First-principles data

r2SCAN+rVV10 gives P63/mmc Ta2AlC(0001) on R-3m Ba2NF(0001) a shortest distance across of 2.01 Å and an interface dipole of 2.42 eV. r2SCAN+rVV10 gives P63/mmc V2AlC(0001) on P63/mmc SrIn2P2(0001) a shortest distance across of 2.68 Å and an interface dipole of 0.48 eV.